First-principles data

Task: estimate the HSE result for As₄Ga₃GeLa₂NaO₂ (space group P3m1).
Answer: calculated E_g^dir 0.22 eV, density ρ 5.26 g/cc and E_compound − E_competing phases 29 meV per atom

Task: estimate the HSE result for Al₂GaLiN₄Sr (space group P4₂/m).
Answer: calculated E_g^dir 4.27 eV and calculated E_g (with SOC) 4.08 eV